crystal	space group	case	functional	remark	result
ordered Mg7In0.5Ga0.5	P4/mmm, No. 123	-	HSE06	doubtful	N(E) within ~0.4 eV of EF 0.329 states/eV per atom
Sc2SiSe	Cmcm	(001) surface, 3.7 Å film	HSE06	-	N(E) within ~0.2 eV of EF 0.729 states/eV per atom
B2Cu2O6Sr	I4/mcm, No. 140	substitutional Ba impurity at the Sr site (Ba_Sr), 1 of 4 replaced	r²SCAN	not the ground state	a 9.040 Å; c-axis lattice parameter 6.801 Å; mean distance between the dopant and its 8 nearest neighbours 2.741 Å; change in average atomic volume 2.840 %
Ga5Mg	C2/m, No. 12	(110) surface plane, film thickness 11.0 Å	LDA	doubtful	N(E) within ~0.2 eV of EF 0.371 states/eV per atom